DFT results

Within r²SCAN+D3(BJ), ZrSn2S4Se2 (Cm) (+2.4% uniaxial strain along [010]) is found to have a calculated band gap of 0.8 eV. hexagonal molybdenum(IV) selenide (MoSe$_2$) (P$\bar{6}$m2) (at 1.5 GPa) was studied in revTPSS, where its m$_h$* (harmonic average over directions) equals 1.271 mₑ and its median optical excitation energy equals 3.849 eV. In the lab, MoSe2 (phase not stated) shows a hole mass of 0.75 m_e (monolayer, spin-resolved, heavier of two spin-split valence bands). Within PBEsol+D3(BJ), α-CF4 (C2/c) (at 1 GPa) is found to have a CBM effective mass of 1.63 mₑ. Within r²SCAN, orthorhombic Al$_4$NP$_2$As (Pmm2) is found to have a mean atomic volume of 18 A^3/atom. Within PET-MAD-S 1.6+D3(BJ) (machine-learned potential), W4Te3Se5 (Cm) is found to have a Hill shear modulus of 26.00 GPa, a Young's modulus E in the Hill approximation of 64.28 GPa and a Voigt-Reuss-Hill Poisson ratio ν$_{VRH}$ of 0.236. tetragonal Co$_3$Pd$_5$ (P4/mmm) (-3% biaxial strain in the (001) plane) was studied in PET-OMat-S (machine-learned potential), where its energy difference ΔE with respect to the unstrained lattice equals 18.23 meV/atom and its average in-plane normal stress (+ tensile, − compressive) equals -7.512 GPa. Within rVV10, trigonal Hf$_2$VS$_2$Se$_4$ (P$\bar{3}$m1) (-1.6% uniaxial strain along [0001]) is found to have a net magnetization of 0.1 μ_B/atom. rhombohedral Hf$_3$TiSe$_8$ (R$\bar{3}$m) (on the lattice of Hf3ZrSe8) was studied in HSE06+D3(BJ), where its calculated band gap equals 0.9 eV.